Ag₁₆Cd₇MoSi₈Te₈Se₂₄ (Cm, #8) by r2SCAN+rVV10 => enthalpy of formation -0.3 eV/atom
Al₈As₆S₃ (Cmc2₁, #36) by r2SCAN+rVV10 => bulk modulus K 60 GPa
Li₂CuSbSe₄ (I4̄2m, #121) by PBEsol => shear modulus 13 GPa, elastic modulus (E) 35 GPa
Be₄BPS₄ (R3m, #160) by HSE06 => calculated direct gap E_g^dir 4.44 eV
KIn₃Cl₄ (101̄1) surface (R3m, #160) by r2SCAN+rVV10 => γ_surf 0.2 J/m^2
Sc₂HfN (101̄7) surface (R3̄m, #166) by r2SCAN => workfunction 3.3 eV
CrTi₂O₆ (I4₁/amd, #141) by r2SCAN => bulk modulus K 205 GPa
HfPd₂Hg (P4/nmm, #129) by r2SCAN+rVV10 => calculated density 13.88 g/cm^3, formation energy with respect to competing phases 34 meV atom⁻¹, crystal binding energy relative to isolated atoms 4.70 eV/atom, density of states at the Fermi level 0.41 per eV per atom